Calculated properties

Formula; Space group; System; Functional; Remark; Photon energy at which absorption reaches 1 per μm [eV]
CsKTe3; Imm2, orthorhombic; -; r2SCAN+rVV10 with independent particles and HSE06's gap, where absorption reaches 1 per μm; by direct transitions alone, 0.64 eV above the indirect gap; 1.93
PbHg2Br3Cl3; R3; gap: HSE06, wavelength: 589, thickness: 500; r2SCAN+rVV10 with independent particles and HSE06's gap, where absorption reaches 1 per μm; by direct transitions alone, 0.34 eV above the indirect gap; 2.50
KMoAsO6; P312, trigonal; gap: G0W0, wavelength: 589, thickness: 500; r2SCAN with independent particles and G0W0's gap, where absorption reaches 1 per μm; by direct transitions alone, 0.44 eV above the indirect gap; 3.87
Cs2CdP2O7; Pnma, orthorhombic; -; r2SCAN with independent particles and HSE06's gap, where absorption reaches 1 per μm; 0.71 eV above the gap; 6.03
Cd4P2Se; P42/nmc; gap: HSE06, wavelength: 589, thickness: 500; r2SCAN with independent particles and HSE06's gap, where absorption reaches 1 per μm; -; 0.79
CsZnAs; C2/m; -; r2SCAN+rVV10 with independent particles and HSE06's gap, where absorption reaches 1 per μm; -; 1.97
InNbCl6; P312, trigonal; -; r2SCAN+rVV10 with independent particles and HSE06's gap, where absorption reaches 1 per μm; -; 1.10
K3P4F3; P2/m, monoclinic; gap: HSE06, wavelength: 589, thickness: 500; r2SCAN with independent particles and HSE06's gap, where absorption reaches 1 per μm; by direct transitions alone, 0.18 eV above the indirect gap; 1.74
NaSr4B3N6; Im-3m, cubic; gap: HSE06, wavelength: 589, thickness: 500; r2SCAN with independent particles and HSE06's gap, where absorption reaches 1 per μm; by direct transitions alone, 1.38 eV above the indirect gap; 4.49
Zn2SbBF4; Pna21, orthorhombic; -; r2SCAN+rVV10 with independent particles and HSE06's gap, where absorption reaches 1 per μm; -; 3.63
RaHgTeS; Cmc21; gap: own, wavelength: 589, thickness: 500; r2SCAN with independent particles and r2SCAN's gap, where absorption reaches 1 per μm; -; 1.25
Si2Cl3F; Cm, monoclinic; -; r2SCAN+rVV10 with independent particles and HSE06's gap, where absorption reaches 1 per μm; by direct transitions alone, 0.12 eV above the indirect gap; 2.94
NaHg2InO4; C2/m, monoclinic; -; r2SCAN+rVV10 with independent particles and HSE06's gap, where absorption reaches 1 per μm; by direct transitions alone, 0.46 eV above the indirect gap; 3.23
K2BaSrAs2; R3m; -; r2SCAN+rVV10 with independent particles and HSE06's gap, where absorption reaches 1 per μm; by direct transitions alone, 0.35 eV above the indirect gap; 1.94
Tl2PtCl6; Fm-3m, cubic; gap: HSE06, wavelength: 589, thickness: 500; r2SCAN+rVV10 with independent particles and HSE06's gap, where absorption reaches 1 per μm; by direct transitions alone, 0.87 eV above the indirect gap; 3.44
ZnAl3HfN5; R3m, rhombohedral; -; r2SCAN+rVV10 with independent particles and HSE06's gap, where absorption reaches 1 per μm; -; 0.76